Ce-substituted Pca2₁ HfO2, 12.5% of cation sites, (111) film at 0% biaxial strain, one quasi-random Hf28Ce4O64 cell, single domain, axis 1 the long one and 3 along the polarization as counted from fluorite by r²SCAN (remark: not checked against measurements) => e33 piezoelectric coefficient -1.36 C/m2, e31 piezoelectric coefficient -1.77 C/m2, e32 piezoelectric coefficient -1.36 C/m2, e15 piezoelectric coefficient -0.24 C/m2, e24 piezoelectric coefficient 0.63 C/m2
polar Pca2₁ ZrO2 containing Gd on 6.25% of cation sites together with compensating O-site vacancies on 1.56% of O sites, (001) film at -3% biaxial strain, one quasi-random Zr30Gd2O63 cell, single domain, axis 1 the long one and 3 along the polarization as counted from fluorite by r2SCAN+rVV10 (remark: not checked against measurements; functionals disagree widely) => e33 piezoelectric coefficient 0.27 C/m2